Computed values

Q: What does rev-vdW-DF2 give for the Ru(0001) surface reaction step RuF5(s) + BH2(s) → RuF4(s) + BH2F(s), with (s) denoting an adsorbed surface species (remark: this method puts whole depositions too far uphill; a bond is so stretched that an adsorbate may be little more than its pieces)?
A: The reaction energy at infinite separation of the adsorbed species is -1.29 eV.

Task: estimate the RPBE ΔSCF on r2SCAN+rVV10 geometries result for a surface Ir atom (bonded to 9 Ir, and to F of the adsorbate; level with the adsorbate-free surface's top heavy atom; one of 3 alike) beside reacted ClF3 (split into Cl (on Ir) and 3 × F (on Ir)) on pristine Ir(111) (surface coverage 0.98 nm⁻²) (remark: its lab check passed, but had no case like this; other products may be lower).
Answer: Ir 4f7/2 core-electron binding energy (CEBE) from EF on a scale anchored to one measured line 60.93 eV and Ir 4f7/2 CLS relative to the substrate component 0.13 eV

Task: estimate the r2SCAN+rVV10 result for polar orthorhombic (Pca21) Hf0.5Zr0.5O2 with C on 3.12% of the cation sites (stress-free, one quasi-random Zr16Hf15CO64 cell, uniform polarization reversal with the polar and spacer layers swapping roles) (remark: not checked against measurements).
Answer: barrier height for polarization switching 82.1 meV per formula unit, energy difference between the reversed and initial states at fixed dopant positions 58.5 meV per formula unit and c-axis spontaneous polarization, half the polarization change on switching 47.3 μC cm⁻²

Q: What does r2SCAN+rVV10 give for As(OEt)3 adsorbed on α-cristobalite SiO2(101) with 4.9 single silanols per nm² (non-dissociative adsorption, θ = 0.61 nm⁻²)?
A: The Bader net charge on the adsorbed molecule or its fragments is 0.08 e and the vacuum level shift upon adsorption is -0.70 eV.

Q: What does PBEsol on r2SCAN+rVV10 geometries give for an isolated slab with 6 metal-atom layers built from bulk ferroelectric Pca21 HfO2 in the (100) orientation (c as the polar axis, uptake of 2 HCl per surface in a 25 Å² cell) (remark: not checked against measurements; sensitive to the arrangement of H)?
A: The size of the vacuum-level shift from one face to the other is 0.00 eV.

Task: estimate the HSE result for P on Si's site in HfSiO4 [I41/amd] (charge 0, spin 1/2, about C2 symmetry, nucleus: P with 4 O at 1.60 to 1.68 Å, part of the defect and with the most spin) (remark: this charge is never the stable one; the isotropic part lacks core polarization).
Answer: ³¹P principal hyperfine coupling constant (smallest in magnitude) 2808 MHz, middle principal phosphorus-31 HFC value by magnitude 2850 MHz and ³¹P HFC Azz (principal value of largest magnitude) 3218 MHz

Task: estimate the r²SCAN result for substitutional Si_(1−x)Bi_x (Fd-3m, x = 3.12%, [Bi] = 1.5×10²¹ cm⁻³) (neutral dopants in a periodic supercell, undoped r2SCAN lattice parameters, without SOC) (remark: not checked against measurements).
Answer: ΔE of the lowest split CBM level (doped minus undoped) -0.160 eV, Bloch spectral weight of the lowest-lying level of the split CB edge 85 %, doping-induced shift of the second-lowest level of the split conduction band edge 0.323 eV and spectral weight of the first excited sublevel of the split conduction band minimum (CBM) 11 %

Q: What does GGA-PBEsol give for Zr at the Σ17 (410)[001] symmetric tilt grain boundary in fcc Cu (one solute atom per 0.79 nm²) (remark: the same calculation in r2SCAN missed its lab check)?
A: The impurity segregation energy from substitutional solution in bulk copper, energetically most favourable site (negative if bound) is -1.77 eV.

Q: What does LAK + Boltzmann transport with a constant mean free path give for Tl5 Y3 [Cmcm, No. 63] (structure optimized with r2SCAN, axes chosen so that c > a > b) (remark: the same calculation in r2SCAN missed its lab check; a component's sign depends on the scattering that is assumed)?
A: The weak-field ordinary Hall coefficient at 295 K with the magnetic field along the a axis is 1.38 ×10⁻¹⁰ m³/C, the low-field Hall coefficient R0 for H ∥ b at T = 295 K is -6.79 ×10⁻¹⁰ m³/C, the low-field ordinary Hall coefficient RH at 295 K for B ∥ c is -3.70 ×10⁻¹⁰ m³/C and the directionally averaged low-field Hall coefficient R0 at T = 295 K is -3.04 ×10⁻¹⁰ m³/C.

Task: estimate the r²SCAN result for a Ga atom (bonded to 4 O at 1.82 to 2.05 Å) in amorphous InGaZnO4 (quenched sample no. 2, free of defects) (remark: such values missed their lab check; a learned potential made the glass).
Answer: C_Q (e²qQ/h) of ⁷¹Ga 28.2 MHz and quadrupolar asymmetry 0.23

Task: estimate the HSE result for O-site vacancy in amorphous quaternary In–Ga–Zn–O, In:Ga:Zn = 1:3:2 (mean across samples, EF at CBM, reservoir ½O2) (remark: a learned potential made the glass; not checked against measurements).
Answer: E_f + Em (lowest formation energy, long-range migration barrier), q = +2 4.41 eV

Task: estimate the optB88-vdW//rev-vdW-DF2 result for the SiH3OC(CH3)(CHC(CH3)(O)) adsorbate on Rh(211) (remark: the same calculation in rev-vdW-DF2 missed its lab check on binding energies; a lower, chelated state may have been missed).
Answer: ΔG of adsorption at 200 °C and a pressure of 10 Pa, harmonic adsorbate model -1.00 eV, ΔG of adsorption at 300 °C and a pressure of 10 Pa, harmonic adsorbate model -0.71 eV and ΔG of adsorption at 400 °C and a pressure of 10 Pa, harmonic adsorbate model -0.41 eV

Q: What does GGA-PBEsol give for an anatase TiO2 supercell of 8 formula units with 1 Ti replaced by Ca and 1 O vacancy (lowest-energy configuration found, zero stress, space group Cm, ideal anatase axes with a ≤ b) (remark: the same calculation in r2SCAN+rVV10 missed its lab check; the anatase cell is probably only metastable; the cell is polar, so this may be a frozen ferroelectric's response)?
A: The soft TO mode frequency for E ∥ a is 62 cm⁻¹, the soft-mode frequency (E ∥ b) is 100 cm⁻¹, the soft-mode frequency (E ∥ c) is 352 cm⁻¹, the ratio of the soft-mode dielectric strength to the ionic permittivity along a is 0.19, the fraction of the b-axis ionic permittivity due to the soft mode is 0.18 and the relative contribution of the soft mode to the lattice dielectric constant along c is 0.18.

Q: What does PBE0-D3(BJ)//ωB97X-D3(BJ) give for the dissociation of an isolated GeF3Br molecule into GeF2Br and F⁻ upon capture of a free electron (remark: not checked against measurements)?
A: The 0 K thermochemical limit for the reaction is 1.76 eV.

Task: estimate the ωB97M-V//ωB97X-D3(BJ) result for the gas-phase dissociation Ru(allyl)I⁻ → Ru(allyl)⁻ + I (remark: not checked against measurements; a ground state's spin is unsure; spin-contaminated; lacks the spin-orbit correction).
Answer: D(0 K) 4.79 eV

Task: estimate the ωB97M-V/C-PCM//B3LYP-D4 result for the aqueous cleavage of the In-O bond of In(OH)2(H2O)-OZn(OH)(H2O)2 (a cluster model of an oxide of In, Ga, Zn or Sn, such as IGZO or ITO) by oxalic acid (3 additional explicit waters, etchant concentration 1 mol/L, via initial coordination of the entering group to the metal) (remark: this method missed its lab check; the metal has fewer neighbors than in many solids, so may react far more easily than its film; the metal may hold too few waters; ωB97M-V's barriers on metals are below measured ones; forms with a further bridge, which can be much lower, were left out).
Answer: overall free-energy barrier ΔG‡ (25 °C, largest climb from the reactants or any earlier minimum) 48.9 kJ/mol and log10 of the reaction rate per bond in 1/s from the Eyring equation at 25 °C with 1 M etchant 4.2